Simulation summary

Mn3Sn2 (space group R-3m, #166) / GGA-PBEsol (remark: not the ground state) / net magnetic moment μ 0.79 μ_B/atom
Li3MnPt4Sn4 (space group P-43m) / r²SCAN+rVV10 (remark: not the ground state) / net magnetic moment μ 0.33 μ_B/atom
CsCrSe2 (space group R-3m, #166), (11-20) slab, 9.6 Å film / EV93 / net magnetic moment μ 0.75 μ_B/atom
CeSbTe (space group P4/nmm, #129) / LDA / net magnetic moment μ 0.19 μ_B/atom